ScPdSi [P31m], neutral Pd vacancy, 27-atom cell, from the pure elements | PBEsol | ΔEf: 2.90 eV
Cd3Se2Te [Cc], (010)-oriented surface, 7.6-Å-thick slab | HSE06 | theoretical Eg^dir: 2.119 eV
AlZnV4C2 [P-6m2] | PET-OMat-S (machine-learned potential) (remark: without LO-TO splitting) | highest optical phonon frequency at Γ: 684 cm⁻¹
AgMg3Ba2 [R-3m], Cs replacing Ba (Cs(Ba)), 1 out of 8 | r2SCAN | unit-cell parameter a: 6.393 Å | c-axis lattice parameter: 16.43 Å | average of the 16 shortest interatomic distances from the doping site: 3.944 Å | lattice volume change on a per-atom basis: 1.924 %
ZnCaCl4 [I41/a] | PBEsol | calculated density: 3.019 g/cm³ | average nearest-neighbour interatomic distance: 2.365 Å | unit-cell parameter a: 6.286 Å | c-axis lattice parameter: 13.77 Å | average distance between Ca and its 8 nearest neighbours: 2.864 Å
Y5As3 [P63/mcm], Hf replacing Y (Hf(Y)) (15-fold site), 1 out of 20 | r²SCAN+D3(BJ)+SOC | average DOS within approximately ±0.4 eV of the Fermi level: 0.639 states/eV per atom
Ni5MgP2 [Immm], (010)-oriented surface, 6.4-Å-thick slab | r2SCAN | average nearest-neighbour interatomic distance: 2.215 Å | film thickness (nucleus to nucleus): 5.237 Å | closest atom–atom distance: 2.128 Å
Mg2GeSe4 [I-42m] | PET-OMat-S (machine-learned potential) | formation energy from the elements: -0.80 eV atom⁻¹